Simulation summary

PBEsol gives Zn diffusion along the Σ5 (210)[001] symmetric tilt grain boundary in fcc Cu (remark: the same calculation in r2SCAN missed its lab check) an energy barrier for migration along [12̄0] of the pair formed by Zn on a Cu site and a Cu vacancy of 0.53 eV and a Zn interstitial(cy) migration barrier along [001] of 0.65 eV.